the NV⁻ center with Ge at the cap site in 3C-SiC containing 1.8% ¹³C and 1.8% ²⁹Si under (+1, +1, 0)% strain was studied in r2SCAN hyperfine tensors in a cluster-correlation expansion, where its free-induction decay time T2* equals 0.913 µs and its T2 equals 1.81 ms. Zr2VAs2 [P4/nmm] was studied in r2SCAN+rVV10, where its B0 equals 145 GPa, its modulus of rigidity (G) equals 76 GPa and its E equals 195 GPa. AcRh6GaGe3 [P-6m2] was studied in r²SCAN, where its formation enthalpy equals -0.72 eV/atom. Within r²SCAN, LaIrZnGe2 [P4/nmm] is found to have a formation enthalpy of -0.75 eV/atom. β-Li2TiO3 [C2/c] was studied in HSE, where its calculated band gap equals 4.86 eV. NbNiB [Cmcm] was studied in r²SCAN, where its net spin moment equals 0.00 μ_B/atom. Pm2SnI2 [R-3m] was studied in HSE (remark: 4f levels left out), where its calculated band gap equals 0.24 eV. Within our DFT code (PBE-D4), Cu-exchanged Ga-FER zeolite with 0 Ge is found to have an E_bind(N2) of 91.7 kJ mol⁻¹, an E_bind(CO2) of 46.5 kJ mol⁻¹, a density (calc.) of 1.95 g/cm3 and a pore limiting diameter of 3.8 Å. Y2Hf4Mo9Re3 [P-3m1] was studied in GGA-PBE, where its net spin moment equals 0.00 μ_B/atom. Within r2SCAN+D4, Hf2N2ICl [Pmmn] is found to have a cell volume per atom of 21.8 Å3/atom. Within r²SCAN, AcPdBi [P63/mmc] is found to have a calculated band gap of 0.00 eV. Within VASP (PBE-MBD), the CH2(CH3)2 structure is found to have an E_lattice of 34.6 kJ mol⁻¹ and a Vm of 53.3 cm³/mol. Tl3OBr [P63/mmc] was studied in HSE06+D3, where its calculated smallest direct gap equals 1.78 eV, its volumetric mass density equals 9.07 g/cm3 and its E_hull (compound itself excluded from the hull) equals 13 meV per atom. Within r2SCAN+rVV10, AgAuTe2 [P4/mmm] is found to have a calculated band gap of 0.00 eV. Within r²SCAN, Pd5CdP [P4/mmm] is found to have a cell volume per atom of 15.5 Å3/atom. Tl3TaTeS3 [R3m] was studied in r2SCAN+rVV10, where its volumetric mass density equals 6.96 g/cm3, its E_hull (compound itself excluded from the hull) equals 57 meV per atom and its cohesive energy (E_coh) equals 4.07 eV/atom. P_S in LuInS3 [Cmc21] was studied in the study of a defect (r2SCAN+rVV10, against HSE06's band edges), where its defect formation energy for a midgap Fermi level, minimized over the allowed atomic chemical potentials equals 1.43 eV, its defect luminescence band maximum equals 1.18 eV and its defect capture barrier Eb (classical) equals 0.67 eV. Within our DFT code (PBE, five facets), TaC (B1) with C richness of 1 is found to have an average surface energy of 1.59 J/m² and a mean surface stress of 4.43 N/m. Y4Ni4I [Immm] was studied in r2SCAN+rVV10, where its net spin moment equals 0.00 μ_B/atom. SiC: 4H-SiC with 2 Cl and 1 H added, in charge state +2, structure 19404d was studied in our DFT code (PBEsol), where its energy relative to the starting structure equals -1.80 eV. Cu2O, doped with 10^16 cm⁻³ Sr, grown at 800 °C with anion share 0.25 was studied in our DFT code (r2SCAN), where its log10 of the compensating charge density in cm⁻³ equals 15.54. Within r²SCAN, KCd2Zn2P3 [R-3m] is found to have a net spin moment of 0.00 μ_B/atom. LaTh2 [P6/mmm] was studied in GGA-PBE, where its cell volume per atom equals 34.6 Å3/atom. the (11-20) Zr3Mo2Ga3B surface [P63/mcm] was studied in r²SCAN, where its specific surface energy equals 2.02 J/m².